When NiAl3 (R-3m) is calculated with r2SCAN+rVV10, the mean density of states in a window of roughly ±0.2 eV centred on EF is 0.285 states/eV per atom and the ⟨vF⟩ is 7.032 10⁵ m/s.
We ran PBE on beta-brass (CuZn) (Pm-3m, #221) and found that its mean density of states in a window of roughly ±0.2 eV centred on EF is 0.243 states/eV per atom and its ⟨vF⟩ is 12.93 10⁵ m/s.